| Compound | Symmetry | Functional | Volume per atom [Å³ per atom] |
|---|---|---|---|
| CrMn2Ni | Fm-3m | r²SCAN | 14.0 |
| LaZrNi2 | Amm2 | HSE | 19.3 |